- double perovskite Ba2ZnMoO6: GGA-PBEsol calculated smallest direct gap 2.299 eV
- cubic strontium titanium trioxide (space group Pm-3m), +2.4% isotropic strain within the (110) plane: MS2 calculated smallest direct gap 2.365 eV [experimental value: unstrained SrTiO3 (Pm-3m): smallest direct gap 3.74 eV (photoelectrolysis quantum efficiency)]
- trigonal CaBe2N2 (space group P-3m1): GGA-PBEsol calculated smallest direct gap 2.838 eV
- NaGaSi2O6 (space group C2/c), +2.25% uniaxial strain along [100]: HSE06@PBE calculated smallest direct gap 5.874 eV